DFT results

4H-SrMnO₃ (P6₃/mmc, no. 194), element: Li | r²SCAN+U | calculated band gap after filling with lithium: 1.43 eV
Cr₅O₁₂ (Pbcn, no. 60), element: Li | r²SCAN+U | calculated band gap after filling with lithium: 0.55 eV
FeNbVO₆ (P4₂nm, no. 102), element: Li | r²SCAN+U | calculated band gap after filling with lithium: 1.08 eV
Co₂P₃O₁₀ (P2₁, no. 4), element: Li | r²SCAN+U | calculated band gap after filling with lithium: 3.67 eV
V₂F₉ (P1, no. 1), element: Li | r²SCAN+U | calculated band gap after filling with lithium: 1.17 eV
MnCr₂O₈ (Pnnm, no. 58), element: Li | r²SCAN+U | calculated band gap after filling with lithium: 1.44 eV
CuCr₂O₇ (C2, no. 5), element: Li | r²SCAN+U | calculated band gap after filling with lithium: 0.67 eV
CaCoF6 (R-3), element: Li | r²SCAN+U | calculated band gap after filling with lithium: 2.57 eV
GdVWO₆ (P312, no. 149), element: Li | r²SCAN | calculated band gap after filling with lithium: 0.76 eV
orthorhombic CrVO₄ | r²SCAN+U | calculated band gap after filling with lithium: 0.99 eV
ThVO₄ (I4₁/amd, no. 141), element: Li | r²SCAN | calculated band gap after filling with lithium: 1.18 eV